PBEsol+SOC gives NdTeCl [P4/nmm] a magnetic moment per atom of 1.02 Bohr magnetons per atom.
HSE06 gives substitutional Ge on the Al site (Ge_Al) in Al2CuGaHf3Rh2 [Cm] (substitution level 1/6) (remark: doubtful: it includes the strain energy of another functional's geometry) a ΔE_sub of 0.16 eV.